Simulation summary

monoclinic HfO2 (space group P21/c), Ag on Hf's site, net spin 1 μB at charge +2 and 0 μB at charge +1, in a metastable form at charge +1 | HSE06 hybrid DFT (remark: the host itself traps this carrier about as well) | transition level ε(2+/+) measured from the VBM 0.24 eV | transition level ε(2+/+) measured down from the CBM 5.48 eV